Computed values

DFT-r2SCAN run on YCu2GaGe in P4/nmm finished: unscreened Drude plasma frequency ħω_p = 5.49 eV, smallest principal value of unscreened ħω_p = 5.20 eV, energy of the lowest-lying plasmon = 14.90 eV, solar absorptance of an opaque sample = 40 %, visible light transmittance of a 10 nm film = 32 %, hyperbolic window width = 0.00 eV
r2SCAN+rVV10 run on Y8P3Te3S in R-3m finished: unscreened Drude plasma frequency ħω_p = 2.40 eV, smallest principal value of unscreened ħω_p = 1.55 eV, energy of the lowest-lying plasmon = 16.17 eV, solar absorptance of an opaque sample = 58 %, visible light transmittance of a 10 nm film = 53 %, hyperbolic window width = 0.00 eV
DFT-r2SCAN run on Ba4CaSn3O12 in Im-3m finished: unscreened Drude plasma frequency ħω_p = 1.48 eV, energy of the lowest-lying plasmon = 1.21 eV, width of the transparency window above the plasmon = 4.26 eV, solar absorptance of an opaque sample = 84 %, visible light transmittance of a 10 nm film = 97 %, avg. Im ε_inter for λ from 800 to 2500 nm = 2.1
DFT-r2SCAN run on Ca2Ir4ZnSi3 in P-4m2 finished: unscreened Drude plasma frequency ħω_p = 3.71 eV, smallest principal value of unscreened ħω_p = 3.13 eV, energy of the lowest-lying plasmon = 18.77 eV, solar absorptance of an opaque sample = 42 %, visible light transmittance of a 10 nm film = 23 %, hyperbolic window width = 0.00 eV
DFT-r2SCAN run on CoAuGe2 in R-3m finished: unscreened Drude plasma frequency ħω_p = 3.66 eV, smallest principal value of unscreened ħω_p = 1.16 eV, energy of the lowest-lying plasmon = 13.07 eV, solar absorptance of an opaque sample = 44 %, visible light transmittance of a 10 nm film = 18 %, hyperbolic window width = 0.00 eV
DFT-r2SCAN run on Pd4Cu5Au in P4/mmm finished: unscreened Drude plasma frequency ħω_p = 5.77 eV, smallest principal value of unscreened ħω_p = 5.69 eV, plasmonic quality factor −ε1/ε2 at 633 nm = 0.53, solar absorptance of an opaque sample = 34 %, visible light transmittance of a 10 nm film = 27 %, hyperbolic window width = 0.00 eV
DFT-r2SCAN run on HoPd2Si2 in I4/mmm finished: unscreened Drude plasma frequency ħω_p = 5.60 eV, smallest principal value of unscreened ħω_p = 4.78 eV, energy of the lowest-lying plasmon = 16.31 eV, plasmonic quality factor −ε1/ε2 at 633 nm = 0.46, solar absorptance of an opaque sample = 39 %, visible light transmittance of a 10 nm film = 42 %
DFT-r2SCAN run on MgPd14Al in P4/mmm finished: unscreened Drude plasma frequency ħω_p = 4.81 eV, smallest principal value of unscreened ħω_p = 4.31 eV, plasmonic quality factor −ε1/ε2 at 633 nm = 0.69, solar absorptance of an opaque sample = 29 %, visible light transmittance of a 10 nm film = 24 %, hyperbolic window width = 0.00 eV